CaLaPd2As2 in P-3m1 by PBEsol (remark: without LO-TO splitting) -> highest optical phonon frequency at Γ 232 cm^-1
ordered MoS$_{0.5}$Te$_{1.5}$ in P3m1, $\mathrm{Vac_{Mo}}$ (q = 0) (site 4 of 4), 36-atom cell by r2SCAN+rVV10 -> average outward movement of the atoms coordinating the defect site -0.084 Å, maximum host-atom displacement 0.110 Å